Computed values

- In9AlGa2Te3Se9 (#157): LDA (remark: doubtful: it includes the strain energy of another functional's geometry) In3GaTeSe3–In3AlTeSe3 mixing energy (P3m1 endmembers as reference) -0.472 meV/atom